DFT results

We ran r²SCAN + SOC on Ag2GeS3 in Cc (remark: The undoped crystal's own electrons and holes change the coefficient by 10 μV/K or more up to 10¹⁹ per cm³ at 900 K, and the second set's often at heavier doping and lower temperature too. Those values, of which some even have their sign reversed, hang on the gap, and on giving electrons and holes the same relaxation time. r2SCAN usually makes a gap too narrow. HSE06 gives these bands a gap of 1.54 eV) and found that its electrical conductivity per relaxation time σ/τ of the undoped material in its most conductive direction at 600 K is 0.0021 ×10¹⁸ per Ω m s, its electrical conductivity per relaxation time σ/τ of the undoped material in its most conductive direction at 900 K is 0.063 ×10¹⁸ per Ω m s, its undoped electrical conductivity normalised by relaxation time τ (second principal axis, 600 K) is 0.0016 ×10¹⁸ per Ω m s, its undoped electrical conductivity normalised by relaxation time τ (second principal axis, 900 K) is 0.047 ×10¹⁸ per Ω m s, its smallest principal value of intrinsic σ/τ at 600 K is 0.0013 ×10¹⁸ per Ω m s and its smallest principal value of intrinsic σ/τ at 900 K is 0.041 ×10¹⁸ per Ω m s.
We ran r2SCAN on As2 P1 S1 Sc4 in P2/m, #10 and found that its plasma frequency is 4.0 eV, its Fermi-surface rms of the electron group velocity is 0.71 ×10⁶ m/s, its sum of the spin-up and spin-down DOS at the Fermi energy is 0.23 per eV per atom, its electron–phonon coupling constant λ is 0.18, its λ_tr is 0.23 and its median phonon energy weighted by α_tr²F(ω)/ω is 29 meV.
When Cl2 Re3 Se4 Tl1 in P-1, #2 (at 300 kelvin) is calculated with r²SCAN+rVV10, the median group speed of heat-carrying modes in the direction of poorest heat conduction is 0.69 km/s and the κ-weighted median phonon lifetime for transport along the least conductive direction is 17 ps.
When negative charge carriers (e⁻) in Ir1 S1 Sb1 in Pca21, #29 is calculated with r²SCAN + SOC, the Seebeck coefficient α for a doping density of 1e+18/cm³ at 300 K is -442 μV K⁻¹, the Seebeck coefficient α for a doping density of 1e+19/cm³ at 300 K is -249 μV K⁻¹, the Seebeck coefficient α for a doping density of 1e+20/cm³ at 300 K is -90 μV K⁻¹ and the Seebeck coefficient α for a doping density of 1e+21/cm³ at 300 K is -40 μV K⁻¹.
When cadmium diphosphide in I4122, #98 (at 300 kelvin) is calculated with r2SCAN, the median mean free path (MFP) of heat-conducting phonons is 100 nm, the median group speed of heat-conducting phonon modes is 2.4 km/s and the median lifetime of heat-carrying phonons is 36 ps.
When Al3 Cr1 O6 in Pc, #7 is calculated with r²SCAN+U and HSE06, the position of the strongest infrared absorption band is 556 1/cm, the integrated IR intensity (strongest peak) is 1326 km/mol, the infrared intensity sum is 8343 km/mol and the frequency of the highest polar LO mode is 866 1/cm.
When p-type carriers in Au1 Na2 Sb1 in Cmcm, #63 is calculated with r²SCAN + SOC (remark: The undoped crystal's own electrons and holes change the coefficient by 10 μV/K or more up to 10¹⁹ per cm³ at 600 K and up to 10¹⁹ at 900 K, and the second set's often at heavier doping and lower temperature too. Those values, of which some even have their sign reversed, hang on the gap, and on giving electrons and holes the same relaxation time. r2SCAN usually makes a gap too narrow. HSE06 gives these bands a gap of 0.53 eV), the maximum S²σ/τ at 300 K is 21 ×10¹⁰ W/(m K² s), the maximum S²σ/τ at 600 K is 39 ×10¹⁰ W/(m K² s) and the maximum S²σ/τ at 900 K is 60 ×10¹⁰ W/(m K² s).
When CaGeN2 in I-42d is calculated with r2SCAN (remark: signs depend on the cell's orientation), the r63 is -3.21 pm/V and the r41 is -1.79 pm/V.
When O6 Se2 Si1 in P21/c, #14 (at 600 kelvin) is calculated with r2SCAN, the cutoff frequency for 50% of the phonon heat transport is 68 1/cm and the cutoff frequency for 90% of the phonon heat transport is 244 1/cm.
When p-type carriers in half-Heusler MgCuSb is calculated with HSE06 + SOC, the Seebeck coefficient α for a doping density of 1e+18/cm³ at 900 K is -1 μV K⁻¹, the Seebeck coefficient α for a doping density of 1e+19/cm³ at 900 K is -1 μV K⁻¹, the Seebeck coefficient α for a doping density of 1e+20/cm³ at 900 K is 2 μV K⁻¹ and the Seebeck coefficient α for a doping density of 1e+21/cm³ at 900 K is 31 μV K⁻¹.
When leiteite (zinc metaarsenite) is calculated with HSE06, the electronic part of the relative permittivity (ε_el) is 3.65, the refractive index is 1.91, the n_max − n_min is 0.114, the optical reflectivity at photon energies below E_g is 0.098 and the high-frequency polarizability α_∞ is 11.1 Å³ per formula unit. Experiment gives it a refractive index of 1.98 (leiteite, single crystal, at 589 nm, greatest principal value).
When Ce1 Hf7 O16 in P-1, #2 is calculated with r2SCAN, the electronic part of the relative permittivity (ε_el) is 4.81, the lattice contribution to the permittivity ε_latt is 14.9, the refractive index is 2.19, the n_max − n_min is 0.082, the optical reflectivity at photon energies below E_g is 0.140 and the high-frequency polarizability α_∞ is 38.2 Å³ per formula unit.